DFT results

Within r²SCAN molecular dynamics, one impact of a neutral 25 eV Cl atom on bare Cu(111) surface (incident perpendicular to a 0 K slab, targeted 0.1 Å from the uppermost Cu atom, undeflected path passing 0.10 Å from a top Cu atom and 1.36 Å from one 2.1 Å below the top) (remark: one trajectory, not a mean) is found to have a greatest depth of the Cl (below the host's highest atom, negative above it) of -1.19 Å, a closest approach of the projectile to any Cu atom of 1.31 Å and a greatest recoil energy of any of the slab's Cu atoms of 22.48 eV.